1. BaIrPtSe6 (P312): DFT-r2SCAN E_f -0.6 eV atom⁻¹